With HSE06 on r²SCAN geometries, we obtain for an O atom (bonded to 2 Ga and 1 Zn; 2.60 Å from the defect) at interstitial H (charge -1; as H on metal; nearest metals Zn at 1.7 Å, In at 1.9 Å, Zn at 2.6 Å, Ga at 2.8 Å and Ga at 3.0 Å) in amorphous InGaZnO4 (cooled at 270 K/ps) (remark: such values missed their lab check; a learned potential made the glass; usually not the lowest form at this charge) a ¹⁷O quadrupole coupling C_Q (eQV_zz/h) of 5.86 MHz.